With rev-vdW-DF2, we obtain for the band of the Mo-N stretch of N bonded to Mo and Si (mixed with the Si-N stretch of N bonded to Mo and Si; twist of NH2 bonded to two Si; one mode per cell) at the reacting site before the step N-MoCl4* + NH3 → N-MoCl3(NH2)* + HCl (earlier: MoCl5 binds at N-H and loses Cl as HCl; one surface proton had also moved) on (0001) surface of β-Si3N4 bearing 6.0 NH2 and 6.0 NH per square nanometer (1.5 nm² cell) an average length of the stretching bonds of 1.737 Å. Calculations on the recoil ejection of HfBr2 from the surface of m-HfO2(001), bare and reconstructed, then with O replaced by 2 Br at 2.8 per nm² (kick along the outward normal to the group HfBr2 as a whole with ligands that it shared with its neighbours, which has 3 Hf-O and 2 Br-Hf bonds to the surface and whose Hf lies 2.47 Å below the highest atom, 1.06 nm² cell at 0 K) with r2SCAN molecular dynamics (remark: not checked against measurements; may be off, as the trajectory didn't conserve energy well; the threshold for a recoil of one of its atoms alone could be quite different) yield a critical recoil energy for the Hf to be ejected as HfBr2O of 11.5 eV. Calculations on niobium-doped α-Ga2O3, R-3c, with Nb substituting for 1.56% of the Ga atoms (6.5×10²⁰ /cm³) (periodic array of neutral dopants, at the undoped r2SCAN lattice, no spin-orbit coupling) with LAK on r2SCAN geometries (remark: not checked against measurements; one dopant per cell can't show mixed charge states; dopant states pin the Fermi level, so the carrier count is an estimate) yield a free-electron-to-donor ratio n/ND of 0.03. Calculations on an O atom (bonded to 1 Ga and 3 Zn; 3.22 Å from the defect) at interstitial H (charge +1; as a hydroxyl; nearest metals Zn at 2.5 Å, Zn at 2.5 Å, Zn at 2.6 Å, Zn at 2.8 Å and Zn at 2.9 Å) in amorphous Ga-Zn-O with Ga:Zn = 1:5 with r2SCAN (remark: not checked against measurements; a learned potential made the glass; includes a lasting rearrangement of the glass; without the cell's charged background, about 0.2 eV higher per unit of positive charge; with the core hole its sign may differ) yield an initial-state O 1s binding energy relative to the average for oxygen in the defect-free film of 0.40 eV and an initial-state chemical shift of the O 1s XPS binding energy from the same atom's defect-free value of -0.09 eV. Calculations on GaN in the flat-layer P6_3/mmc-type hexagonal structure (planarity imposed), with Mg on 8.33% and Ge on 8.33% of cation sites (stress-free, one quasi-random Ga40Mg4Ge4N48 cell) with r2SCAN+rVV10 yield an ECN of N of 3.7 and an average bond distance of N to its bonded neighbors of 1.952 Å. With rev-vdW-DF2//r2SCAN+rVV10, we obtain for the etch step *Ga + *OH + HBr(g) → *Ga-Br + H2O(g) (HBr turning OH into H2O) on hydroxylated β-Ga2O3(010), with 5.8 terminal OH and 5.8 bridging OH per nm² (1.37 nm² cell) (remark: not checked against measurements; a barrierless path may exist; a higher saddle may lie on the way; the saddle covers only a later part of the step) a reaction barrier relative to the initial structure of the pathway of 0.20 eV and a transition state energy ETS referenced to the free reactants of -0.77 eV. With LAK on r2SCAN geometries, we obtain for diamond-cubic Si (Fd-3m) with 3.12% of its atoms replaced by V (1.5×10²¹ cm⁻³) (periodic array of neutral dopants, at the undoped r2SCAN lattice, no spin-orbit coupling) (remark: not checked against measurements; its carriers are neither clearly free nor bound; the valence band edge is ill-defined) a mean energy of the majority-spin V d level in the conduction band above the valence band edge of 1.57 eV, a bottom edge of the V d level (majority spin) in the CB relative to the VBM of 1.22 eV, a top of the majority-spin V d level in the conduction band above the valence band edge of 2.23 eV, an occupancy of the V d level in the conduction band, majority spin of 0.0 % and a V-projected weight of the spin-majority V d states in the conduction band of 57 %. With DD-PBE0 + transition-state theory with r2SCAN prefactors, we obtain for hydrogen interstitial (H_i) in amorphous In-Ge oxide with In:Ge = 5:1 (155-atom sample no. 1) (remark: a learned potential made the glass; the activation energy is too high, to judge by measurements on In-Ga-Zn oxides) an activation energy Ea for diffusion of the defect with charge +1 between 100 and 400 °C of 0.78 eV and a log10 of the diffusion pre-exponential factor D0 in cm²/s, charge state +1, 100 to 400 °C of -2.2. Calculations on the reaction Ge-O + HBr → Ge-Br + H-O of one molecule with one Ge-O bond in GeO2 in the amorphous state (at one 1.75 Å bond picked as typical, with the attacked Ge bonded to 4 O, and the leaving O to 2 Ge at an angle of 135° to the bond, at the transition state) with r2SCAN+rVV10 (remark: a learned potential made the glass; other bonds change too; the highest of 2 saddles; the attacked bond doesn't fully break) yield an attacked-Ge Bader charge of 2.39 e, a q_Bader(leaving O) of -1.28 e, a q_Bader(Br of the molecule) of -0.44 e and a partial charge (Bader) on the transferred H of 0.66 e. With rev-vdW-DF2//r2SCAN+rVV10, we obtain for the reaction O-InMe2* + O3 → O-InMe(OOOMe)* (oxidant's insertion; following O-H* + InMe3 → O-InMe2* + CH4; the grafted In is bonded to one O and one OH of the surface) on hydroxylated bixbyite In2O3(111), with 3.4 bridging OH per nm² (1.78 nm² cell) (remark: not checked against measurements; a barrierless path may exist; one determinant describes ozone poorly; the saddle may be that of another motion) a relative energy of the transition state (zero = separated reactants) of -0.48 eV and a reverse barrier height with respect to an intermediate of 2.31 eV. With r2SCAN, we obtain for Be on Ga's site next to interstitial Li in zinc-blende GaAs (F-43m) (charge 0) (remark: such values missed their lab check; one k-point can split like atoms by about 0.3 eV) an As 3d binding-energy shift from the defect-free crystal in the initial-state approximation (average of 3 atoms 2.2 Å from the defect center) of -0.12 eV, an As 3d XPS binding energy shift from the pristine host (initial-state approximation, one atom 3.4 Å away from the defect center) of -0.27 eV, an As 3d binding-energy shift from the defect-free crystal in the initial-state approximation (average of 3 atoms 3.7 Å from the defect center) of 0.10 eV and an As 3d XPS binding energy shift from the pristine host (initial-state approximation, one atom 5.6 Å away from the defect center) of 0.10 eV. Calculations on an O vacancy with added 2 H near the interface of SiO2 on the polar faces of 4H-SiC (model 3) (0.8 Å into the amorphous SiO2 from interface 1, the Si face, (0001), of 4H-SiC against SiO2) with r2SCAN (remark: one site in one model; shallow levels aren't counted) yield a favoured charge state with the Fermi energy at the 4H-SiC VBM of 2 e and a lowest-formation-energy charge state at the 4H-SiC conduction band minimum of 0.00 e. With r2SCAN-D4/SMD//B3LYP-D4, we obtain for the Si(OH)3-NHSi(OH)3 + 2 HF reaction in water (Si–N cleavage, silicon nitride cluster model) (3 further explicit waters, etchant at 1 mol/L, its parts already together, associative path) (remark: this method missed its lab check; ωB97M-V's Si-N barriers are far below those from measured etch rates) a Gibbs free energy barrier at 25 °C (largest rise from the reactants or any preceding minimum) of 22.1 kJ/mol and a log10(k_Eyring/s⁻¹) per bond at 25 °C with 1 mol/L pre-associated etchant of 8.9. With harmonic transition-state theory on optB88-vdW//rev-vdW-DF2, we obtain for Mo(C6H6)2* → Mo(C6H6)* + C6H6* on Mo(321) (remark: the same calculation in rev-vdW-DF2 missed its lab check on barriers; close to its periodic image, so may depend on the cell's size; the barrier may be too low, as DFT didn't follow the whole path; DFT didn't follow the whole path; an earlier saddle may be higher) a log10 γ at 300 °C, γ = reaction probability per gas-surface collision of 0.0. With transition-state theory on r2SCAN+rVV10, we obtain for the etch step (*Ge)2(*GeH)Ge(OH) + H2O(g) + H2O(g) → (*Ge)2Ge(OH)2 + *GeH2 + H2O(g) (H2O breaking the Ge-Ge dimer bond, with a second H2O as the proton's relay) on Ge(100)-(2×1):H with one H per dimer atom (1.28 nm² cell) (remark: this method missed its lab check on barriers) a log10(k/s⁻¹) for barrier crossing from the adsorbed state at 25 °C of -5.2, a log10(k/s⁻¹) for barrier crossing from the adsorbed state at 250 °C of 2.0 and a log10(k/s⁻¹) for barrier crossing from the adsorbed state at 600 °C of 5.7. Calculations on Ag substituting for Zn paired with Mg substituting for Zn (Ag_Zn–Mg_Zn) in wurtzite ZnO (P6_3mc) (charge -1, atom: Mg with 4 O at 1.91 to 1.96 Å, part of the defect) with r2SCAN yield a Mg Bader charge q (ground state) of 1.66 e. With TASK on r2SCAN geometries, we obtain for Mn-substituted 4H-SiC (P63mc, 6.25% of C atoms replaced, dopant density 3.0×10²¹ cm⁻³) (periodic array of neutral dopants, site beside 4 Si (hexagonal), at the undoped r2SCAN lattice, site symmetry m, no spin-orbit coupling) (remark: not checked against measurements; another form is close in energy, and other methods may prefer it) a calculated mean energy of the fourth-lowest minority-spin impurity band in the gap (above the valence band edge) of 2.03 eV, a calculated bottom of the fourth-lowest minority-spin impurity band in the gap (above the valence band edge) of 1.58 eV, a calculated top of the fourth-lowest minority-spin impurity band in the gap (above the valence band edge) of 2.25 eV, a filling of the fourth-lowest minority-spin impurity band in the gap of 100 %, a share on Mn of the fourth-lowest minority-spin impurity band in the gap of 76 % and a share on Mn's neighbors of the fourth-lowest minority-spin impurity band in the gap of 9.0 %. With RPBE-D3//r2SCAN+rVV10, we obtain for Hf(NMe2)4 adsorbed on bare anatase TiO2(001) (coverage 0.78 per nm², reacted: split into HfC6H18N3 (on O and Ti) and C2H6N (on Ti), 1 Hf-N bond opened) (remark: not checked against measurements; the real surface's reconstruction is left out; the surface is metastable, as it has a lower form; other products may be lower) an E_ads for reactive adsorption from the gas phase (negative if exothermic) of -4.44 eV. Calculations on bulk AlSb (F-43m) in which 1.56% of the aluminum sites are occupied by magnesium (impurity density 2.7×10²⁰ cm⁻³) (periodic array of neutral dopants, at the undoped r2SCAN+rVV10 lattice, no spin-orbit coupling) with TASK on r2SCAN geometries (remark: not checked against measurements) yield a VBM position above EF of 0.108 eV and an EC − EF of 2.167 eV. Calculations on an O atom (bonded to 1 Ga and 2 Zn; 3.78 Å from the defect) at interstitial H (charge -1; as a hydroxyl; nearest metals Zn at 2.5 Å, Ga at 2.5 Å, Zn at 2.6 Å, Zn at 2.7 Å and Zn at 3.0 Å) in amorphous Ga-Zn-O with Ga:Zn = 1:2 with r2SCAN (remark: not checked against measurements; a learned potential made the glass; metals trap two of the electrons, and in HSE06 such forms are almost never as stable as charge +1; includes a lasting rearrangement of the glass; without the cell's charged background, about 0.2 eV higher per unit of positive charge; with the core hole its sign may differ) yield an initial-state O 1s binding energy relative to the average for oxygen in the defect-free film of -0.14 eV and an initial-state chemical shift of the O 1s XPS binding energy from the same atom's defect-free value of 0.12 eV. With rev-vdW-DF2, we obtain for the elementary step CH3CH2I* → C2H5* + I* on CH2CHCHCH2-covered Ru(0001) with 2.0 preadsorbed CH2CHCHCH2 per nm² (1.02 nm² cell) (remark: this method missed its lab check on clean surfaces' barriers; the barrier may be too low, as DFT didn't follow the whole path; any barrier to entering the layer is left out) a transition-state energy referenced to the vapour-phase reactant of -1.02 eV. With r2SCAN + T-matrix and Boltzmann transport, we obtain for Zr substituting for In (Zr_In) in w-InN (charge +1, no free-carrier scattering, 1e20 defects/cm³, averaged over directions) (remark: this method missed its lab check on dopants that give free carriers; the defect's scattering is probably a little low) a relative lowering of the 300 K lattice thermal conductivity of 29 % and a 1/κ_defective − 1/κ_pristine at 300 K of 3.5 m K/kW. Calculations on gaseous BHBr (name: bromohydridoboron) with binary-encounter-Bethe (BEB) theory on G0W0 levels//ωB97X-D3(BJ) (remark: this method missed its lab check) yield a peak total electron-impact ionisation cross-section of 6.69 Å². Calculations on Mg substituting for Nb (Mg_Nb) in NbSi2 (P6_222) with RPBE on r2SCAN geometries (remark: not checked against measurements) yield a Mg impurity formation energy, referenced to bulk Mg and bulk Nb of 2.78 eV.